First-principles data

r²SCAN predicts that Ni$_{4}$PtSc$_{5}$ [P4/mmm] has a wavelength (dip in reflectance) of 480 nm and a reflectance (dip in reflectance) of 32 %.
r²SCAN predicts that GeRa$_{2}$ [Pnma] has a wavelength (dip in reflectance) of 400 nm and a reflectance (dip in reflectance) of 47 %.
r²SCAN gives SrLa5Au6 [Cmmm] a wavelength (dip in reflectance) of 720 nm and a reflectance (dip in reflectance) of 56 %.
r²SCAN predicts that Mg2WRh5B2 [P4/mbm] has a wavelength (dip in reflectance) of 570 nm and a reflectance (dip in reflectance) of 45 %.
r²SCAN+rVV10 predicts that Ba2CuAl [R3m] has a wavelength (dip in reflectance) of 400 nm and a reflectance (dip in reflectance) of 24 %.
r²SCAN predicts that MgNi$_{3}$Sn$_{2}$ [P6/mmm] has a wavelength (dip in reflectance) of 390 nm and a reflectance (dip in reflectance) of 34 %.
r²SCAN predicts that B$_{2}$Ru$_{3}$Sm [P6/mmm] has a wavelength (dip in reflectance) of 540 nm and a reflectance (dip in reflectance) of 42 %.
r²SCAN predicts that Hf4MoZn3 [P4/mmm] has a wavelength (dip in reflectance) of 440 nm and a reflectance (dip in reflectance) of 48 %.
r²SCAN predicts that Al$_{3}$Hf$_{3}$PtSi$_{2}$ [P$\bar{6}$2m] has a wavelength (dip in reflectance) of 440 nm and a reflectance (dip in reflectance) of 44 %.
r²SCAN+rVV10 gives GaSSb [Cmc2$_{1}$] a wavelength (dip in reflectance) of 400 nm and a reflectance (dip in reflectance) of 23 %.
r²SCAN predicts that CuMnZn$_{4}$ [P4/mmm] has a wavelength (dip in reflectance) of 460 nm and a reflectance (dip in reflectance) of 54 %.
r²SCAN gives Ga$_{5}$Mn$_{2}$ [P4/mbm] a wavelength (dip in reflectance) of 420 nm and a reflectance (dip in reflectance) of 48 %.
r²SCAN gives CaCuGe$_{3}$ [I4mm] a wavelength (dip in reflectance) of 570 nm and a reflectance (dip in reflectance) of 54 %.
r²SCAN gives YCr2Si2 [I4/mmm] a wavelength (dip in reflectance) of 460 nm and a reflectance (dip in reflectance) of 40 %.
r²SCAN predicts that AlLa$_{3}$Pt$_{8}$ [R3m] has a wavelength (dip in reflectance) of 630 nm and a reflectance (dip in reflectance) of 51 %.
r²SCAN predicts that Au$_{6}$Pd$_{3}$Ti$_{2}$ [C2/m] has a wavelength (dip in reflectance) of 670 nm and a reflectance (dip in reflectance) of 52 %.
r²SCAN+rVV10 predicts that CrSSe [R3m] has a wavelength (dip in reflectance) of 700 nm and a reflectance (dip in reflectance) of 25 %.
r²SCAN+rVV10 predicts that Sr2LaSe3 [P-3m1] has a wavelength (dip in reflectance) of 520 nm and a reflectance (dip in reflectance) of 6 %.
r²SCAN predicts that AgSr [Pnma] has a wavelength (dip in reflectance) of 520 nm and a reflectance (dip in reflectance) of 58 %.
r²SCAN predicts that HfTiMnIn [P4mm] has a wavelength (dip in reflectance) of 420 nm and a reflectance (dip in reflectance) of 47 %.
r²SCAN predicts that Mg2RhZn3 [R-3m] has a wavelength (dip in reflectance) of 450 nm and a reflectance (dip in reflectance) of 51 %.
r²SCAN gives Ga$_{5}$Zn$_{2}$ [R$\bar{3}$m] a wavelength (dip in reflectance) of 430 nm and a reflectance (dip in reflectance) of 80 %.
r²SCAN predicts that AlNbY [P4/nmm] has a wavelength (dip in reflectance) of 440 nm and a reflectance (dip in reflectance) of 48 %.
r²SCAN gives Ge$_{2}$SnSr$_{5}$ [I4/mcm] a wavelength (dip in reflectance) of 720 nm and a reflectance (dip in reflectance) of 37 %.
r²SCAN gives IrMoZr$_{2}$ [Fm$\bar{3}$m] a wavelength (dip in reflectance) of 540 nm and a reflectance (dip in reflectance) of 50 %.
r²SCAN gives InNi$_{2}$Sn [Pmm2] a wavelength (dip in reflectance) of 430 nm and a reflectance (dip in reflectance) of 37 %.
r²SCAN gives CuSbV [I4/mmm] a wavelength (dip in reflectance) of 530 nm and a reflectance (dip in reflectance) of 46 %.
r²SCAN predicts that IrRh$_{3}$Ti$_{4}$ [P4/mmm] has a wavelength (dip in reflectance) of 500 nm and a reflectance (dip in reflectance) of 50 %.
r²SCAN+rVV10 gives Br$_{3}$La$_{6}$PSi$_{2}$ [C2/m] a wavelength (dip in reflectance) of 710 nm and a reflectance (dip in reflectance) of 23 %.
r²SCAN predicts that C$_{3}$Nb$_{2}$Sc$_{2}$ [C2/m] has a wavelength (dip in reflectance) of 520 nm and a reflectance (dip in reflectance) of 37 %.
r²SCAN gives BaCaRh2In4 [Amm2] a wavelength (dip in reflectance) of 460 nm and a reflectance (dip in reflectance) of 46 %.
r²SCAN+rVV10 predicts that Y4AgTe3 [Cmmm] has a wavelength (dip in reflectance) of 390 nm and a reflectance (dip in reflectance) of 25 %.